First-principles data

| formula | symmetry | case | theory | remark | result |
|---|---|---|---|---|---|
| orthorhombic Mn₂Si (0 0 1) | Cmcm | - | DFT-r2SCAN | on (001), next to Mn | ΔE‡_diss(NH₃*, r²SCAN) 1.44 eV; DFT-r2SCAN transition-state energy for bond cleavage in NH₃ -0.02 eV; EFS(NH₃ dissociation, adjacent fragments, r²SCAN) -0.76 eV |
| orthorhombic ZnSnN2 | Pna21 | (010) surface | DFT-r2SCAN | on (010), N nearest to Sn, H to N | ΔE‡_diss(NH₃*, r²SCAN) 0.10 eV; DFT-r2SCAN transition-state energy for bond cleavage in NH₃ -1.43 eV |
| orthorhombic UZr₃C₄ (0 2 1) | Cmmm | - | DFT-r2SCAN | on (021), N next to U, H to C and U | ΔE‡_diss(NH₃*, r²SCAN) 0.65 eV; DFT-r2SCAN transition-state energy for bond cleavage in NH₃ -0.16 eV |
| monoclinic Ba₃Al₁₂S₂₀ (1 0 0) | P2₁ | - | DFT-r2SCAN | on (100), N next to Al, H to S | ΔE‡_diss(NH₃*, r²SCAN) 1.06 eV; EFS(NH₃ dissociation, adjacent fragments, r²SCAN) -0.66 eV; DFT-r2SCAN transition-state energy for bond cleavage in NH₃ -0.59 eV |
| hexagonal CaZnGe (0001) | P6₃/mmc | - | DFT-r2SCAN | on (0001), N next to Ca, H to Ca and Ge | ΔE‡_diss(NH₃*, r²SCAN) 0.67 eV; DFT-r2SCAN transition-state energy for bond cleavage in NH₃ -0.21 eV; EFS(NH₃ dissociation, adjacent fragments, r²SCAN) -1.49 eV |
| orthorhombic HfCu₆Zn₂Al₂Si₂ (0 1 0) | Immm | - | DFT-r2SCAN | on the HfZn2Si2 side of (010), N next to Hf, H to Hf and Zn | ΔE‡_diss(NH₃*, r²SCAN) 1.08 eV; DFT-r2SCAN transition-state energy for bond cleavage in NH₃ -0.22 eV |
| Fe4AlSi3 | R3 | (11-23) surface | DFT-r2SCAN | on the Fe2AlSi side of (11−23), next to Fe | ΔE‡_diss(NH₃*, r²SCAN) 1.01 eV; DFT-r2SCAN transition-state energy for bond cleavage in NH₃ -0.07 eV; EFS(NH₃ dissociation, adjacent fragments, r²SCAN) -1.03 eV |
| triclinic Y₅GaTe₄ (1 1 0) | P-1 | - | DFT-r2SCAN | on (110), N next to Y, H to Ga and Y | ΔE‡_diss(NH₃*, r²SCAN) 1.04 eV; EFS(NH₃ dissociation, adjacent fragments, r²SCAN) -0.98 eV; DFT-r2SCAN transition-state energy for bond cleavage in NH₃ -0.02 eV |